Simulation summary

| Formula | Symmetry | System | Functional | Remark | Result |
|---|---|---|---|---|---|
| reaction RuCp(CO)2* → Ru(CO)2* + (Cp)* on Ru(10-15) | - | - | harmonic transition-state theory on rev-vdW-DF2 | this method missed its lab check on barriers; an adsorbate's ring lies on the surface, and has nearly left its metal | log10 of the forward rate constant in s⁻¹ (200 °C) 8.5; log10 of the forward rate constant in s⁻¹ (300 °C) 9.2; log10 of the forward rate constant in s⁻¹ (400 °C) 9.7 |
| Nb | Im-3m | Os migration by the vacancy mechanism, on Nb's site, paired with a vacancy of Nb | r2SCAN meta-GGA | - | Bader charge of Os (at the transition state) -1.57 e; magnetic moment of Os (at the transition state) 0 μB; relaxation volume (at the transition state) -12.0 Å³; shortest Os-Nb distance (at the transition state) 2.73 Å |